Calculated properties

[r²SCAN] CaLaNi6Pt2B2 (space group P6/mmm): real part of the relative permittivity at 633 nm = 2.1, Im(ε) at 633 nm = 20
[r²SCAN+rVV10] Er2SiAt2 (space group P-3m1): m_h (∥ ab) = 0.48 m0, hole eff. mass (c direction) = 4.7 m0
[r²SCAN+rVV10] LaInTe2 (space group R3m): mean atoms-in-molecules (AIM) basin volume for La = 23.7 Å³, mean atoms-in-molecules (AIM) basin volume for In = 32.8 Å³, mean atoms-in-molecules (AIM) basin volume for Te = 46.1 Å³
[r²SCAN] AgBiF5 (space group C2/c): pressure derivative of the band gap = -23.9 meV/GPa, calculated volumetric deformation potential of the energy gap = 1.36 eV, calculated change in the smallest direct energy gap per unit volumetric strain = 0.97 eV, volume scaling exponent of the magnetic moment = 0.29, bulk modulus = 56.9 GPa
[r²SCAN+rVV10] C12H6N2O2S2 (space group P21/c): energy spacing of the two uppermost valence bands = 0.00 eV
[r²SCAN] Nb5SnGe2 (space group I4/mcm): mean atoms-in-molecules (AIM) basin volume for Nb = 16.5 Å³, mean atoms-in-molecules (AIM) basin volume for Sn = 23.0 Å³, mean atoms-in-molecules (AIM) basin volume for Ge = 17.9 Å³
[HSE06] BaFeBP2O9 (space group P-1): maximum magnitude of the atomic-sphere moment μ(Fe) = 3.89 μ_B, maximum magnitude of the atomic-sphere moment μ(O) = 0.19 μ_B
[r²SCAN] lithium zinc thiophosphate (space group I-4): m_h (∥ ab) = 1.1 m0, hole eff. mass (c direction) = 1.4 m0
[r²SCAN with spin–orbit coupling] CsAtBr4 (space group C2/c): energy separation of the spin-split valence bands = 0.00 meV, VB spin-splitting coefficient α = 0.00 eV Å, conduction-electron spin splitting = 0.00 meV, k-linear conduction-band spin-splitting coefficient = 0.00 eV Å
[r²SCAN+rVV10] CsCu2NbTe4 (space group Pna21): formation energy from the elements = -0.6 eV atom⁻¹
[r²SCAN+rVV10] Cs3Ca2Br3Cl4 (space group Immm): minimum Ca–Cl interatomic distance = 2.67 angstrom, minimum Ca–Br interatomic distance = 2.82 angstrom, minimum Cs–Cl interatomic distance = 3.39 angstrom, minimum Cs–Br interatomic distance = 3.68 angstrom
[r²SCAN] Nb3V (space group Fm-3m): net spin moment = 0.0 μ_B/atom